r2SCAN-D4//ωB97X-D3(BJ) gives gaseous Cu(acac)(PMe3) (name: (acetylacetonato)(trimethylphosphine)copper) (remark: not checked against measurements; the double hybrid and the other functionals disagree) a vertical ionization energy of 6.76 eV and an adiabatic ionization energy of 6.33 eV.

PBEsol on r2SCAN+rVV10 geometries gives (0001)-oriented wurtzite Al0.67Sc0.33N between short-circuited titanium-terminated TiN(111) electrodes (8 cation planes thick, ordered alloy with zigzag chains of the rarer cation, rock-salt TiN strained to fit the film, single domain, with 1/3 O added for each outermost cation at its top interface, at the top electrode) (remark: the same calculation in r2SCAN+rVV10 missed its lab check; the electrode is strained by up to 5.6%; an interface reacted; sensitive to spin; carriers spilled into the film in r2SCAN+rVV10, so barriers and fields reflect a pinned band edge, not the interface; includes any change in the interface's bonding) a change in the electron barrier on polarization switching (pointing away from the electrode minus toward it) of -1.59 eV.

DD-r2SCAN gives N on O's site next to Zn on In's site in bixbyite In2O3 (Ia-3) (in its lowest form at each charge) (remark: the supercell may bias an open shell's anisotropy; not checked against measurements) a slope of the formation energy with tensile biaxial strain in the (001) plane (charge +3, Fermi level at the valence band top, minimum over orientations) of -162 meV/%, a slope of the formation energy with tensile biaxial strain in the (001) plane (charge +3, Fermi level at the valence band top, maximum over orientations) of -40 meV/%, a slope of the formation energy with tensile strain under uniaxial stress along [110] (charge +3, Fermi level at the valence band top, minimum over orientations) of -75 meV/% and a slope of the formation energy with tensile strain under uniaxial stress along [110] (charge +3, Fermi level at the valence band top, maximum over orientations) of 13 meV/%.

hybrid DFT (HSE06) gives Mg on Si's site next to interstitial Li in α-quartz SiO2 (P3221) (net spin 1 μB at charge 0 and 0 μB at charge -1) a transition level above valence band (0/-1) of 2.00 eV and a transition level below conduction band (0/-1) of 5.82 eV.